- a bilayer of α-In2Se3-type In2S3 (fourfold side down) on α-In2Se3-type In2S3 (fourfold side up) with its upper layer shifted 1/6 of the cell's long diagonal from AcBbA AbBcA stacking, at +4% biaxial strain, sites lettered from the bottom, anions in capitals, AcBbA BcCaB is at 1/3: r²SCAN+rVV10 (remark: not checked against measurements) energy referenced to the AcBbA BcCaB stacking sequence 68.69 meV per unit cell, perpendicular distance between facing atomic planes of neighbouring layers 3.257 Å, potential step ΔV (upper minus lower vacuum) -2.8 mV